DFT results

We ran DFT-HSE06 on Na4RaP2 in R-3m (-3% uniaxial strain along [1-100]) and found that its calculated band gap E_g is 1.31 eV.